| crystal | symmetry | method | C_abs/V of a small sphere in water (400–700 nm) [μm²/μm³] | C_abs/V of a small sphere in water (700–1350 nm) [μm²/μm³] |
|---|---|---|---|---|
| orthorhombic La2RhIrAl4 | Amm2 | r2SCAN meta-GGA | 18 | 6.0 |
| tetragonal ZrCuGa5 | P4/mmm | r2SCAN meta-GGA | 12 | 3.4 |
| orthorhombic Ag3SF6 | Cmc21 | r²SCAN+rVV10 | 8.5 | 12 |
| cubic TiFe4Al | F-43m | r2SCAN meta-GGA | 13 | 4.1 |
| tetragonal ScRh2Ga | P4/mmm | r2SCAN meta-GGA | 13 | 4.6 |
| tetragonal NpNi2Ge2 | I4/mmm | r2SCAN meta-GGA | 19 | 8.2 |
| hexagonal AuTi4N2S | P-6m2 | r2SCAN meta-GGA | 18 | 4.9 |
| Zr2TaC2 | C2/c | r2SCAN meta-GGA | 15 | 6.6 |
| hexagonal TaWSe4 | P-6m2 | r²SCAN+rVV10 | 4.9 | 2.2 |
| orthorhombic MgNiP | Pnma | r2SCAN meta-GGA | 12 | 12 |
| orthorhombic Zr3IrC | Cmcm | r2SCAN meta-GGA | 16 | 5.0 |
| cubic NbCo7 | Fm-3m | r2SCAN meta-GGA | 9.6 | 2.9 |
| La2Ni7Al3 | P2/m | r2SCAN meta-GGA | 20 | 5.0 |
| orthorhombic ScHf2Zr | Imm2 | r2SCAN meta-GGA | 12 | 5.2 |
| AgAu14Bi | P4/mmm | r2SCAN meta-GGA | 23 | 2.4 |
| tetragonal TbIr2Si2 | I4/mmm | r2SCAN meta-GGA | 18 | 5.3 |